First-principles data

1. WPt2Cu in P4/mmm, -0.75% biaxial strain in the (100) plane: WC density of states within about 0.2 eV of the Fermi level 0.458 states/eV per atom, mean Fermi velocity 5.428 10⁵ m/s
2. trigonal Ba2H3Br in P-3m1, [11-20]–[1-100] shear strain: +4.5%: r2SCAN meta-GGA static dielectric constant 10.7
3. monoclinic Mo3Te2SSe3 in Cm: DFT-LDA hole mass (harmonic mean over directions) 1.023 m_e, energy of mixing from MoSSe and MoTeSe in the Cm structure -3.182 meV/atom
4. tetragonal Pb4GeTe5 in I4/mmm: optB88-vdW (remark: doubtful) hole mass (harmonic mean over directions) 0.100 m_e
5. orthorhombic HfTaV in Imma: PET-MAD-S 1.6 (machine-learned potential) formation energy -0.01 eV/atom
6. orthorhombic ScZnRhO4 in Imma, (100) in-plane biaxial strain of +0.75%: evGW0@r²SCAN calculated band gap 2.43 eV
7. monoclinic AgBS2 in C2/m: PET-MAD-S 1.6 (machine-learned potential) lowest optical phonon at the zone centre (negative if imaginary) 67.22 cm⁻¹
8. tetragonal BeZnS2 in I-42d: DFT (PBEsol) elastic constant C13 66.01 GPa, elastic constant C33 125.2 GPa, elastic constant C44 62.73 GPa, Poisson's ratio (Hill average) 0.268, longitudinal speed of sound in a polycrystal 6.591 km/s, transverse speed of sound in a polycrystal 3.709 km/s